Calculated properties

compound & case & method & remark & result \\
\hline
bare Cu(111) & reaction Hf(NMe2)4 → Hf(NMe2)3* + NMe2* (Hf(NMe2)4 = tetrakis(dimethylamido)hafnium) at a full inhibitor layer of butyl(dimethylamino)dimethylsilane (bound by SiMe2(nBu)(NMe2) → SiC8H20N* + ½ H2; 1.3 per nm²), 1.48 nm² cell, gas at 10 Pa & transition-state theory on rev-vdW-DF2//r2SCAN+rVV10 & not checked against measurements; an unconfirmed saddle; the inhibitors move aside, over an unknown barrier; the product can fall back, so it assumes a further step that takes 1 s; with estimated vibrations & log10 of the net rate per site in s⁻¹, ignoring competing reactions (150 °C) -26.1; log10 of the net rate per site in s⁻¹, ignoring competing reactions (250 °C) -24.6; log10 of the net rate per site in s⁻¹, ignoring competing reactions (350 °C) -23.6 \\
amorphous Al2O3 with 7.2 OH per nm² & reaction SiHCl3 → SiHCl2* + Cl*, 1.11 nm² cell, gas at 10 Pa & transition-state theory on ωB97M-V//r2SCAN+rVV10 & r2SCAN+rVV10 missed its lab check on sticking probabilities; a product has no bond to the surface, and might desorb; includes a surface proton's move; one patch of a glass that a learned potential made; other bonds change too; the product can fall back, so it assumes a further step that takes 1 s; the slab has a lower form; with estimated vibrations & log10 of the net rate per site in s⁻¹, ignoring competing reactions (150 °C) 0.2; log10 of the net rate per site in s⁻¹, ignoring competing reactions (250 °C) -2.5; log10 of the net rate per site in s⁻¹, ignoring competing reactions (350 °C) -4.3; log10 of the net rate per site in s⁻¹, ignoring competing reactions (450 °C) -5.6 \\